DFT results

formula & system & functional & remark & isotropic ⁹¹Zr HFCC [MHz] \\
\hline
baddeleyite (ZrO$_{2}$) & nitrogen interstitial defect, charge +2, spin 1/2, about C1 symmetry, nucleus: Zr with 7 O at 2.04 to 2.46 Å, 3.3 Å from the atom with the most spin & r2SCAN on HSE06 geometries & the isotropic part is numerically unsure by about 3 MHz; the isotropic part lacks core polarization; in a test radical the isotropic part was over 25% off the all-electron value & -7.36 \\